Simulation summary

hybrid DFT (HSE06) predicts that tetragonal ordered BeSn0.5Ge0.5P2 [I-4] (under biaxial strain of -1% in the (001) plane) has a frequency of the lowest Γ-point optical mode (negative values denote imaginary frequencies) of 121.8 cm⁻¹.